Computed values

| Crystal | Space group | Case | Functional | Remark | Log10 of the vacancies per host atom needed to trap half of the B (100 °C) | Log10 of the vacancies per host atom needed to trap half of the B (400 °C) | Log10 of the vacancies per host atom needed to trap half of the B (800 °C) |
|---|---|---|---|---|---|---|---|
| MoSi₂ | I4/mmm | B bound to the Si vacancy | PBEsol on rescaled r2SCAN geometries | not checked against measurements | -40.9 | -23.1 | -14.9 |
| Mo2C | Pbcn | B trapped at a vacancy of Mo | DFT-r2SCAN | not checked against measurements | -12.3 | -7.1 | -4.8 |